| Crystal | Symmetry | Case | Theory | Result |
|---|---|---|---|---|
| perovskite zinc metagermanate | Pnma, no. 62 | substitutional Pt on the Ge site (Pt_Ge), site fraction 1/8 | HSE | lattice parameter a 5.091 Å; lattice parameter b 7.343 Å; lattice parameter c 5.015 Å; average of the 6 shortest interatomic distances from the doping site 1.991 Å; volume change per atom 1.395 % |
| Rh2NiAl3 | P4/mmm, no. 123 | - | r²SCAN | lattice parameter a 2.962 Å; lattice parameter c 8.714 Å |
| SnSi3C | Imm2, no. 44 | substitutional N on the C site (N_C) (next to 4 Sn), site fraction 1/10 | r²SCAN | lattice parameter a 3.711 Å; lattice parameter b 3.755 Å; lattice parameter c 26.37 Å; average of the 4 shortest interatomic distances from the doping site 2.247 Å; volume change per atom 0.064 % |
| Cs2CaMnF6 | Fm-3m, no. 225 | substitutional Cl on the F site (Cl_F), site fraction 1/18 | HSE | lattice parameter a 9.007 Å; average of the 2 shortest interatomic distances from the doping site 2.574 Å; volume change per atom 3.993 % |
| ordered GaSe0.5S0.5 | Cm, no. 8 | - | r²SCAN+D3(BJ) | lattice parameter a 19.04 Å; lattice parameter b 3.668 Å; lattice parameter c 8.209 Å |
| Sn3Si4 | C2/m, no. 12 | - | r²SCAN | lattice parameter a 7.270 Å; lattice parameter b 4.197 Å; lattice parameter c 24.13 Å |
| K2NaCdF6 | I4/m, no. 87 | substitutional Hg on the Cd site (Hg_Cd), site fraction 1/4 | r²SCAN | lattice parameter a 6.002 Å; lattice parameter c 8.742 Å; average of the 6 shortest interatomic distances from the doping site 2.104 Å; volume change per atom 0.731 % |
| NaCl-type stannous selenide | - | substitutional Nb on the Sn site (Nb_Sn), doped with 6.25% niobium | r²SCAN | lattice parameter a 5.991 Å; average of the 6 shortest interatomic distances from the doping site 2.822 Å; volume change per atom -1.213 % |
| Cu2AlBSe4 | I-4, no. 82 | substitutional Pb on the B site (Pb_B), site fraction 1/4 | r²SCAN | lattice parameter a 5.492 Å; lattice parameter c 10.82 Å; average of the 4 shortest interatomic distances from the doping site 2.724 Å; volume change per atom 6.200 % |
| Ti5VGa6 | Immm, no. 71 | - | r²SCAN | lattice parameter a 3.914 Å; lattice parameter b 7.904 Å; lattice parameter c 11.73 Å; density 6.482 g cm⁻³; mean distance to the closest neighbouring atom 2.749 Å; shortest nearest-neighbor distance 2.725 Å |
| Ga5ScN6 | Pmm2 | - | HSE | lattice parameter a 3.223 Å; lattice parameter b 9.728 Å; lattice parameter c 4.542 Å; density 5.570 g cm⁻³; mean distance to the closest neighbouring atom 1.959 Å; average distance between Ga and its 4 nearest neighbours 1.958 Å |
| HfCo6As4 | P-6m2, no. 187 | - | GGA-PBEsol | lattice parameter a 6.692 Å; lattice parameter c 3.539 Å |